Simulation summary

Compound	Symmetry	Case	Theory	Remark	Conduction-band effective mass [m₀]
ZnCdIn<sub>4</sub>Se<sub>8</sub>	C2, #5	+0.5% uniaxial strain parallel to [001]	DFT-PBEsol	-	0.10
BaZnOSe	Pm, #6	under biaxial strain of +3% in the (001) plane, other dimensions fixed	DFT-PBE	-	0.36
MgZnCl<sub>4</sub>	C2/m, #12	-1.6% (100) biaxial strain	PBE+D3(BJ)	-	0.47
GeSi<sub>3</sub>O<sub>8</sub>	C2/m, #12	+1% (100) biaxial strain	DFT-PBE	-	0.40
W3MoSe4Te4	Pm	-	rev-vdW-DF2	doubtful	0.48
Ti3SiO8	P2/m	-3.6% biaxial strain in the (001) plane	DFT-PBE	doubtful	1.03
InGaS<sub>2</sub>	P-6m2, #187	-2.25% uniaxial strain parallel to [1-100]	PBE+D3	-	0.17
paraelectric SbSI	Pnma, #62	-	r2SCAN+rVV10	-	0.36
CdSn<sub>2</sub>O<sub>3</sub>	C2/m, #12	-2.4% uniaxial strain parallel to [010]	DFT-r2SCAN	-	0.40
WMoTe<sub>4</sub>	P-6m2, #187	-	DFT (LDA)	-	0.45
SnSiO<sub>4</sub>	I4<sub>1</sub>md, #109	-	DFT (LDA)	-	0.30
MgZn<sub>4</sub>S<sub>5</sub>	R3m, #160	-1.5% (0001) biaxial strain	DFT-PBE	-	0.19
SnGe3S4	Pm	-	rev-vdW-DF2	-	0.25
GaAl<sub>2</sub>BN<sub>4</sub>	Pmm2, #25	pressurized to 4 GPa	rev-vdW-DF2	-	0.32
YScGaN<sub>3</sub>	P3m1, #156	-	optB88-vdW	-	0.39
BaK<sub>2</sub>S<sub>2</sub>	P-3m1, #164	+0.5% uniaxial strain parallel to [11-20]	DFT-PBEsol	-	0.32
Li<sub>7</sub>Ag<sub>2</sub>N<sub>3</sub>	R-3m, #166	-	DFT (LDA)	doubtful: the gap is so narrow that the bands may be inverted	0.19
Li<sub>2</sub>BiNbO<sub>6</sub>	R-3, #148	-	PW91	-	0.72
ScBN2	P3m1	-	rev-vdW-DF2	-	1.01
Al<sub>5</sub>PAs<sub>3</sub>Sb	R3m, #160	-	DFT-PBEsol	-	0.33
SrCaHf<sub>2</sub>O<sub>6</sub>	I-42m, #121	-3.6% (001) biaxial strain	DFT (LDA)	-	1.19
GaSBr	Pmmn, #59	-	vdW-DF-cx	-	0.56
LiBiO<sub>3</sub>	R-3, #148	in the LiNbO<sub>3</sub> lattice	revPBE	-	0.35
GaAl<sub>2</sub>B<sub>3</sub>P<sub>6</sub>	P3m1, #156	-	DFT-r2SCAN	-	0.40